First-principles data

| Formula | Space group | System | Functional | Remark | Result |
|---|---|---|---|---|---|
| amorphous Al2O3 film surface with an areal OH density of 7.2/nm² | - | reaction CHO2* + H* → H2 + CO2* at a full inhibitor layer of HCOOH (bound by HCOOH + OH* → CHO2* + H2O; 4.5 per nm²), 1.11 nm² cell | r²SCAN+rVV10 | this method missed its lab check on layers' densities and losses; one patch of a glass that a learned potential made; the initial surface has a lower form; the slab has a lower form | activation energy (E_act) 1.93 eV |
| Co_5 on clean GaN(10-10) | - | lowest form found, unreacted with the surface | r²SCAN+rVV10 | this method missed its lab check; its magnetic state differs between methods; the reference is hcp Co, though this method puts fcc lower | formation energy per atom relative to the bulk metal 1.36 eV |
| fluorinated monoclinic HfO2(001) surface with 7.6 bridging F atoms per nm² | - | O atom (bonded to Mo, and to Hf of the surface) of intact adsorbed MoO2Cl2, coverage 0.95 per nm² | HSE06 ΔSCF on r²SCAN+rVV10 geometries | its lab check passed, but had no case like this; one of several forms of this termination; the surface is metastable, as it has a lower form; partly dissociated, with a bond stretched by over 18% | BE(O 1s) relative to E_vac of the surface prior to adsorption (single-line experimental calibration) 536.96 eV; O 1s binding energy shift relative to the substrate peak 0.48 eV |
| NbRu | P4/mmm | r2SCAN structure | r²SCAN + spin-orbit coupling | the lattice has imaginary phonons at 295 K in one or more functionals | average Fermi velocity 5.62 ×10⁵ m/s |
| Cu | Fm-3m | under a constant hydrostatic tension of 2 GPa, in tension along [100], other stresses relaxed, stress and strain counted from the hydrostatic state | DFT-r2SCAN | past the first instability in r2SCAN | length of the most stretched Cu–Cu bond at 12.5% tensile strain 2.656 angstrom; length of the most stretched Cu–Cu bond at 15% tensile strain 2.685 angstrom; length of the most stretched Cu–Cu bond at 17.5% tensile strain 2.715 angstrom; length of the most stretched Cu–Cu bond at 20% tensile strain 2.747 angstrom; length of the most stretched Cu–Cu bond at 22.5% tensile strain 2.779 angstrom; length of the most stretched Cu–Cu bond at 25% tensile strain 2.812 angstrom |
| the reaction CH2CHCH* → CHCHCH* + H* on Si-terminated tetragonal MoSi2(112) | - | - | optB88-vdW//rev-vdW-DF2 | the same calculation in rev-vdW-DF2 missed its lab check | ETS − EIS, with the adsorbed reactant as initial state 1.36 eV |
| isolated neutral Sr–Mo diatomic system | - | lowest electronic state found, classical scattering by the repulsive part of the potential, by centre-of-mass energy | scalar-relativistic CCSD(T) | not checked against measurements; less sure, as one determinant describes the pair poorly | transport cross section at 100 eV 4.82 Å²; transport cross section at 300 eV 3.08 Å²; transport cross section at 1000 eV 1.67 Å²; transport cross section at 3000 eV 0.866 Å² |
| one adsorbed Pt atom on an Mo(110) substrate | - | - | transition-state theory on r²SCAN+rVV10 | this method missed its lab check on barriers | hopping rate per path in the easiest direction at 25 °C 140 s⁻¹; hopping rate per path in the easiest direction at 100 °C 13000 s⁻¹; hopping rate per path in the easiest direction at 250 °C 2.4e+06 s⁻¹; hopping rate per path in the easiest direction at 400 °C 4.3e+07 s⁻¹ |
| Ti(CH3)CpCl2 adsorbed on Al-terminated γ-TiAl(110) | - | - | optB88-vdW//rev-vdW-DF2 | the same calculation in rev-vdW-DF2 missed its lab check | formation energy relative to Ti(s), CH4(g), HCl(g) and H2(g) 1.58 eV |
| W self-diffusion along the Σ13 (510)[001] symmetric tilt grain boundary in bcc W | - | - | DFT-PBEsol | the same calculation in r2SCAN missed its lab check; a lower path may exist | activation enthalpy of diffusion in the [001] direction, including any defect formation enthalpy 2.80 eV; activation enthalpy of diffusion in the [1-50] direction, including any defect formation enthalpy 4.91 eV; activation energy difference relative to bulk diffusion, along the easiest direction -2.34 eV |
| asymmetric (1 0 1)/(1 1 -2) interface between MnP-type RhSi grains misoriented by 90° | - | - | DFT-r2SCAN | - | interface excess volume per area 0.12 angstrom; min. Si-Si interatomic distance, d_min 2.30 angstrom; closest Si-Rh approach 2.30 angstrom; min. Rh-Rh interatomic distance, d_min 2.65 angstrom |
| formation of [In(CH3N5)(OH)(H2O)4]²⁺ from [In(H2O)6]³⁺ and CH2N5⁻ in aqueous solution with release of H2O | - | ligand, in any protonation state: 5-aminotetrazolate | PBE0-D3(BJ)/SMD//B3LYP-D4 with 12 explicit outer waters | the same calculation in ωB97M-V/SMD missed its lab check; the method's mean absolute error on like measurements is 2.2 log units | log stability constant (log₁₀ K) at 25 °C 5.7 |
| an isolated pair of neutral Cr and Mo atoms | - | lowest electronic state found, relative to the separate atoms | scalar-relativistic LDA | not checked against measurements | energy relative to the separated atoms at R = 1.2 Å 25.64 eV; energy relative to the separated atoms at R = 1.3 Å 11.29 eV; energy relative to the separated atoms at R = 1.4 Å 3.018 eV; energy relative to the separated atoms at R = 1.5 Å -1.449 eV; energy relative to the separated atoms at R = 1.6 Å -3.586 eV; energy relative to the separated atoms at R = 1.8 Å -4.337 eV |
| wurtzite AlN with Li on 8.33% of the cation sites and Hf on 16.7% of the cation sites | - | stress-free, one quasi-random Al36Hf8Li4N48 cell, single domain | DFT-HSE06 | not checked against measurements | piezoelectric stress coefficient e33 2.42 C/m2; piezoelectric stress coefficient e31 -0.61 C/m2; piezoelectric stress coefficient e15 -0.37 C/m2; substrate-clamped piezoelectric coefficient (e31,f) -1.88 C/m2 |
| cubic In2O3 | - | N interstitial defect, charge +3, C2 symmetry, local vibrational mode: the highest of 3 | HSE06 at r²SCAN's lattice | its lab check passed, but had no case like this | harmonic wavenumber ν̃ 1385 cm-1 |
| α-cristobalite SiO2(101) at a hydroxyl coverage of 4.9 nm⁻² (one OH per silanol Si) | - | reaction O-H* + TiI4 → O-TiI3* + HI (first ligand exchange), 1.63 nm² cell | r²SCAN+rVV10 | - | position of the slab's highest filled level on the vacuum scale prior to the reaction step -8.31 eV; pre-reaction slab LUMO (vs. vacuum) -1.60 eV; energy of the slab's highest occupied state with respect to vacuum after reaction and desorption of any gaseous byproduct -7.03 eV; post-reaction slab LUMO (vs. vacuum, any volatile product removed) -4.32 eV |
| hydroxylated monoclinic ZrO2(-111), with 4.5 bridging OH per nm² | - | reaction MoCl5 → MoCl4* + Cl*, 1.33 nm² cell, gas at 10 Pa | transition-state theory on ωB97M-V//r²SCAN+rVV10 | r2SCAN+rVV10 missed its lab check on sticking probabilities; an unconfirmed saddle; includes a rearrangement of the surface; other bonds change too; the product can fall back, so it assumes a further step that takes 1 s; the saddle may be that of another motion; with estimated vibrations | log10(net TOF / s⁻¹) at 150 °C, without competing reactions 4.1; log10(net TOF / s⁻¹) at 250 °C, without competing reactions 3.6; log10(net TOF / s⁻¹) at 350 °C, without competing reactions 3.0; log10(net TOF / s⁻¹) at 450 °C, without competing reactions 2.6 |
| Sc2Os5B4 | Pbam | r2SCAN structure, axes c < a < b | DFT-PBEsol | - | (ρ₀λ)_a, constant mean free path 74.0 ×10⁻¹⁶ Ω m²; b-axis ρ₀λ figure of merit in the constant-mean-free-path approximation 32.3 ×10⁻¹⁶ Ω m²; resistivity–mean free path product for transport along c, constant-λ approximation 44.6 ×10⁻¹⁶ Ω m²; resistivity scaling figure of merit ρλ (constant-λ approximation, from orientation-averaged σ) 44.9 ×10⁻¹⁶ Ω m² |
| polar o-ZrO2 with 9.38% of the cations replaced by Mn and 4.69% of the O sites left vacant as compensation | - | stress-free, one quasi-random Zr29Mn3O61 cell | DFT-r2SCAN | not checked against measurements; a more distorted form of the stress-free polar phase is lower | mean high-frequency relative permittivity 4.98 |
| a-In–Ga–Zn–O with cation ratio In:Ga:Zn = 3:1:1 | - | nearest metal to an H on metal at an O vacancy holding one H (charge +1) | r²SCAN ΔSCF | not checked against measurements; a learned potential made the glass; without the cell's charged background, about 0.2 eV higher per unit of positive charge | Ga 2p ⟨ΔEb⟩ over 4 Ga sites (zero at the mean Ga binding energy of the film without defects) 0.18 eV; minimum Ga 2p core-level binding-energy shift over 4 Ga sites (relative to the Ga mean in the defect-free film) -0.06 eV; Eb(Ga 2p, highest of 4 Ga sites) − Eb(Ga 2p, defect-free film mean) 0.46 eV |
| an adlayer of SiF on Ni/Si-terminated NiSi(010) (axes b < a < c) | - | 1.16 nm² cell | rev-vdW-DF2 | - | work function at an adsorbate density of 0.9 nm⁻² 5.21 eV; adsorbate Bader charge, averaged over the adlayer, at 0.9 adsorbates/nm² 0.15 e; work function at an adsorbate density of 6.9 nm⁻² 6.41 eV; adsorbate Bader charge, averaged over the adlayer, at 6.9 adsorbates/nm² 0.19 e; work function at an adsorbate density of 8.7 nm⁻² 6.35 eV; adsorbate Bader charge, averaged over the adlayer, at 8.7 adsorbates/nm² 0.20 e |
| gaseous SnH | - | name: tin monohydride | ωB97M-V//ωB97X-D3(BJ) | - | tin 5p content of the orbital vacated by vertical electron removal 97 %; root-mean-square orbital radius r_rms of the electron removed by vertical ionization 1.8 angstrom |
| CNH* → CN* + H* on Al/Ni-terminated NiAl(110) | - | - | RPBE//rev-vdW-DF2 | - | ETS − EIS, with the adsorbed reactant as initial state 0.91 eV |
| gas-phase reaction Si(NEt2)4 + NH3 → Si(NH2)(NEt2)3 + HNEt2 | - | - | r²SCAN-D4//PBE0-D3(BJ) | not checked against measurements | enthalpy of reaction at 298 K -1.0 kJ mol⁻¹ |